Calculated properties

Task: estimate the r2SCAN result for a Ga atom (bonded to 5 O; 3.25 Å from the defect) at interstitial H (charge -1; as H on metal; nearest metals Ga at 1.6 Å, In at 2.3 Å, Ga at 3.0 Å, In at 3.1 Å and Ga at 3.2 Å) in amorphous InGaO_x (In/Ga = 1/5) (remark: not checked against measurements; a learned potential made the glass; usually not the lowest form at this charge; without the cell's charged background, about 0.2 eV higher per unit of positive charge; with the core hole its sign may differ).
Answer: initial-state Ga 1s binding-energy shift (relative to its element's mean in the defect-free film) -0.18 eV and initial-state Ga 1s binding-energy shift (relative to the same atom without the defect) -0.05 eV

Q: What does rev-vdW-DF2 give for the reaction SiH2Cl2* → SiH2Cl* + Cl* on Si-terminated NiSi2(111) precovered with 8.7 Cl per nm² (1.15 nm² cell) (remark: this method missed its lab check on clean surfaces' barriers; the surface itself rearranges; the layer rearranges into a higher form than its reference, and a lower one may exist; the barrier may be too high, as the path starts above the reactants' lowest state)?
A: The reverse activation barrier from the separately adsorbed products is 1.37 eV.

Task: estimate the r²SCAN ΔSCF on r²SCAN+rVV10 geometries result for a Cl atom (in Cl4Ta; bonded to Ta; accepting an H bond from O) of the adsorbed product of the step O-H* + TaCl5 → O-TaCl4* + HCl on (-111)-oriented monoclinic ZrO2 after surface hydroxylation (4.5 × 10¹⁴ OH/cm² in bridging sites) (at a coverage of 0.75/nm²) (remark: its lab check passed, but had no case like this; the product may have lower forms).
Answer: core-level Cl 2p3/2 binding energy (from the vacuum level of the adsorbate-free surface, calibrated to one measured line) 203.56 eV

Q: What does r2SCAN give for BaF2 (barium fluoride) (Fm-3m, No. 225) (C1 fluorite lattice, fully relaxed shear along [11-2] on the (111) plane)?
A: The volume change (at 1.4% shear strain) is 0.0 %, the volume change (at 3.5% shear strain) is 0.0 %, the volume change (at 7% shear strain) is -0.1 %, the volume change (at 10.5% shear strain) is -0.2 %, the volume change (at 14% shear strain) is -0.2 % and the volume change (at 17.5% shear strain) is -0.3 %.

Task: estimate the HSE06 ΔSCF on r²SCAN+rVV10 geometries result for an O atom (in Cl2OV; bonded to V) of the adsorbed product of the step N-H* + VOCl3 → N-VOCl2* + HCl on β-Si3N4(0001) termination carrying 6.0 NH2 + 6.0 NH per nm² (at a coverage of 0.67/nm²) (remark: its lab check passed, but had no case like this; the product may have lower forms; less sure, as electrons probably drifted into a level that the hole pulls down).
Answer: core-level O 1s binding energy (from the vacuum level of the adsorbate-free surface, calibrated to one measured line) 535.21 eV

Task: estimate the r²SCAN+rVV10 on rev-vdW-DF2 geometries result for an ordered monolayer of the carboxylic acid C8H8O2 (R-COOH → RCOO* + ½ H2, R = benzyl) on bare Cu(100) (3.94 molecules per nm², 2 per cell) (remark: not checked against measurements).
Answer: reaction energy per molecule (from the uncoated surface and the gas, negative if favourable) -1.69 eV and work function of the uncoated surface 4.67 eV

Q: What does RPBE on rescaled r²SCAN geometries give for a free-standing [100] nanowire (d = 0.82 nm) of HfSi2 (hafnium disilicide) (Cmcm, No. 63) (12 atoms/cell, cell formula Hf4Si8) (remark: partly reconstructed from the ideal cut)?
A: The density of states at the Fermi level is 0.728 states/(eV atom).

Q: What does r2SCAN give for tetragonal (P42/nmc) HfO2 with Al on 3.12% of the cation sites and P on 3.12% of the cation sites (stress-free, one quasi-random Hf30AlPO64 cell) (remark: not checked against measurements; the tetragonal cell is distorted, and is tetragonal only on average)?
A: The mean optical permittivity is 4.62.

Task: estimate the RPBE on r²SCAN geometries result for Bi on B's site in HfB2 (P6/mmm) (rich limits set by the pure elements or spontaneous vacancies, ignoring other compounds) (remark: not checked against measurements; may not be converged with the cell's size).
Answer: solution energy (Hf-rich, Bi from bulk Bi) 9.97 eV and solution energy (B-rich, Bi from bulk Bi) 11.43 eV

Task: estimate the PBEsol result for the band of the Hf-N stretch of N bonded to two C and Hf (mixed with the rock of CH3 bonded to N; symmetric N-C stretch of CH3 bonded to N; one mode per cell) at the reacting site after the step O-Hf(C5H5)(NMe2)2* → O-HfH(C5H5)(NMe2)* + MeN=CH2 (earlier: HfCp(NMe2)3 binds at O-H and loses NMe2 as HNMe2) on OH-terminated α-cristobalite SiO2(101) with 4.9 single Si-OH groups per nm² (slab model with a cell area of 1.6 nm²) (remark: not checked against measurements; the product may have lower forms).
Answer: infrared intensity (per cell, field normal to the surface) 3.3 km/mol

Task: estimate the r²SCAN+rVV10 result for beryllium and tin co-doped GaN, hexagonal BN-like polymorph with planarity enforced, 12.5% and 12.5% of cation sites respectively (fully relaxed, single Ga36Be6Sn6N48 SQS).
Answer: mean Bader charge of Ga 1.69 e, mean Bader charge of Sn 2.14 e, mean Bader charge of Be 1.74 e and mean Bader charge of N -1.75 e

Task: estimate the RPBE//rev-vdW-DF2 result for Al(N(CH3)2)3 adsorbed on Al-terminated θ-CuAl2(001) precovered with 8.2 Cl per nm² (periodic surface cell of 1.83 square nanometres) (remark: the same calculation in rev-vdW-DF2 missed its lab check on clean surfaces; the surface itself rearranges).
Answer: adsorption energy (negative if bound) 0.35 eV